anti-Ruddlesden-Popper Ba4Bi2O; r2SCAN+rVV10; heat of formation: -1.7 eV atom⁻¹
NiAs-type TiAs, (10-12) surface; r2SCAN+rVV10; E_vac − E_F: 4.1 eV